Simulation summary

r2SCAN meta-GGA predicts that the (0 0 1) surface of scheelite-type NaReO<sub>4</sub> (5.8 Å film) has an ionization energy of 8.38 eV.
r2SCAN meta-GGA gives the (0 1 0) surface of monoclinic Sr<sub>2</sub>GeNAs (P2<sub>1</sub>/m) (7.9 Å film) an ionization energy of 2.94 eV.
r2SCAN meta-GGA gives the (10-10) surface of rhombohedral BaBiO3 (R-3) (3.6 Å film) an ionization energy of 5.22 eV.
HSE06 hybrid DFT gives the (100) surface of Cs2SnCl3Br (I4mm) (13.7 Å film) an ionization energy of 4.86 eV.
r2SCAN+SOC predicts that the (0 1 0) surface of monoclinic Ba<sub>2</sub>CN<sub>2</sub>I<sub>2</sub> (C2/m) (4.7 Å film) has an ionization energy of 5.42 eV.
DFT-LDA predicts that the (010) surface of YS2 (C2/m) (6.4 Å film) has an ionization energy of 4.79 eV.
r2SCAN meta-GGA predicts that the (11-20) surface of rhombohedral KNCO (R3m) (6.2 Å film) has an ionization energy of 5.60 eV.
HSEsol predicts that a thin film exposing the (110) face of gallium nitride (GaN) (about 8 Å thick, with Sc for the outermost Ga) has an ionization energy of 3.49 eV.